compound	symmetry	theory	result
Ra2Ag3CuSn2S8	P1	r²SCAN+rVV10	first-neighbor distance r(Cu–S) 2.20 angstrom; first-neighbor distance r(Sn–S) 2.40 angstrom; first-neighbor distance r(Ag–S) 2.44 angstrom; first-neighbor distance r(Ra–S) 3.29 angstrom
Ba2Cu(BO3)2	C2/m	r²SCAN+U	first-neighbor distance r(B–O) 1.36 angstrom; first-neighbor distance r(Cu–O) 1.95 angstrom; first-neighbor distance r(Ba–O) 2.67 angstrom
tetragonal AuFeNb2	#123	r²SCAN	first-neighbor distance r(Nb–Fe) 2.64 angstrom; shortest Au–Au bond length 2.91 angstrom
monoclinic AcBrN	#12	r²SCAN+rVV10	shortest N–N bond length 1.44 angstrom; first-neighbor distance r(Ac–N) 2.46 angstrom; first-neighbor distance r(Ac–Br) 3.14 angstrom
trigonal CuF6KNa	#149	r²SCAN	first-neighbor distance r(Cu–F) 1.82 angstrom; first-neighbor distance r(Na–F) 2.27 angstrom; first-neighbor distance r(K–F) 2.65 angstrom
Li2YPO	P4/mmm	r²SCAN	first-neighbor distance r(Li–O) 2.00 angstrom; first-neighbor distance r(Y–O) 2.28 angstrom; first-neighbor distance r(Y–P) 2.83 angstrom
tetragonal AlZr8	#139	r²SCAN	first-neighbor distance r(Zr–Al) 3.09 angstrom; shortest Zr–Zr bond length 3.12 angstrom
C12H24Ba2Cl2N4NiO18	P-1	r²SCAN+U+rVV10	first-neighbor distance r(O–H) 0.97 angstrom; first-neighbor distance r(C–H) 1.08 angstrom; first-neighbor distance r(C–O) 1.24 angstrom; first-neighbor distance r(C–N) 1.33 angstrom; first-neighbor distance r(Ni–N) 2.04 angstrom; first-neighbor distance r(H–Cl) 2.09 angstrom
Ba2Zn2In	Immm	r²SCAN	first-neighbor distance r(Zn–In) 2.75 angstrom; first-neighbor distance r(Ba–Zn) 3.51 angstrom
monoclinic Cl6CuMoRb	#5	r²SCAN+U+rVV10	first-neighbor distance r(Cu–Cl) 2.32 angstrom; first-neighbor distance r(Mo–Cl) 2.43 angstrom; first-neighbor distance r(Rb–Cl) 3.22 angstrom
orthorhombic Al4Ir3Mn	#47	r²SCAN	first-neighbor distance r(Ir–Al) 2.59 angstrom; first-neighbor distance r(Mn–Al) 2.59 angstrom
triclinic BaCl8Ge2Mn	#2	r²SCAN+U+rVV10	first-neighbor distance r(Ge–Cl) 2.31 angstrom; first-neighbor distance r(Mn–Cl) 2.46 angstrom; first-neighbor distance r(Ba–Cl) 3.09 angstrom
cubic Ba2IrO6Th	#225	r²SCAN	first-neighbor distance r(Ir–O) 2.00 angstrom; first-neighbor distance r(Th–O) 2.27 angstrom; first-neighbor distance r(Ba–O) 3.02 angstrom
V4N3	I4/mmm	r²SCAN	first-neighbor distance r(V–N) 1.99 angstrom
monoclinic CP2Ru2Sr2	#12	r²SCAN	first-neighbor distance r(Ru–C) 1.87 angstrom; first-neighbor distance r(Ru–P) 2.34 angstrom; first-neighbor distance r(Sr–C) 2.81 angstrom
monoclinic AgGe2S6Y	#15	r²SCAN	first-neighbor distance r(Ge–S) 2.20 angstrom; first-neighbor distance r(Ag–S) 2.50 angstrom; first-neighbor distance r(Y–S) 2.71 angstrom
monoclinic Ge7Si9	#6	r²SCAN	shortest Si–Si bond length 2.35 angstrom; first-neighbor distance r(Ge–Si) 2.39 angstrom
Ag2CuP4O12	C2/c	r²SCAN+U	first-neighbor distance r(P–O) 1.48 angstrom; first-neighbor distance r(Cu–O) 1.94 angstrom; first-neighbor distance r(Ag–O) 2.30 angstrom
cubic CaCs2F6Rb	#225	r²SCAN	first-neighbor distance r(Ca–F) 2.20 angstrom; first-neighbor distance r(Rb–F) 2.59 angstrom; first-neighbor distance r(Cs–F) 3.40 angstrom
cubic AuIn5Se8	#216	r²SCAN+rVV10	first-neighbor distance r(Au–Se) 2.57 angstrom; first-neighbor distance r(In–Se) 2.63 angstrom
monoclinic K3Se6U2Y	#12	r²SCAN+rVV10	first-neighbor distance r(Y–Se) 2.90 angstrom; first-neighbor distance r(U–Se) 2.96 angstrom; first-neighbor distance r(K–Se) 3.27 angstrom
rhombohedral As2Ni4Y	#166	r²SCAN	first-neighbor distance r(Ni–As) 2.33 angstrom; first-neighbor distance r(Y–As) 2.94 angstrom
monoclinic As2HfO8Sr	#12	r²SCAN	first-neighbor distance r(As–O) 1.65 angstrom; first-neighbor distance r(Hf–O) 2.03 angstrom; first-neighbor distance r(Sr–O) 2.56 angstrom
Al(NH3)2I3	C2/m	r²SCAN+rVV10	first-neighbor distance r(N–H) 1.02 angstrom; first-neighbor distance r(Al–N) 1.99 angstrom; first-neighbor distance r(Al–I) 2.72 angstrom